hydroxylated (101) face of α-cristobalite SiO₂ with 4.9 OH nm⁻² present as single silanols, band of the antisymmetric Hf-N stretch of N bonded to two C and Hf (mixed with the rock of CH3 bonded to N; bend of OH bonded to Hf and Si; one mode per cell) at the reacting site after the step B-O-H* + Hf(NMe2)4 → B-O-Hf(NMe2)3* + HNMe2 (earlier: BCl3 binds at O-H and loses Cl as HCl, then H2O replaces the grafted group's Cl with OH, releasing HCl (twice)), 1.6 nm² cell by r²SCAN+rVV10 (remark: not checked against measurements; the product may have lower forms) → out-of-plane IR intensity per cell 3.7 km/mol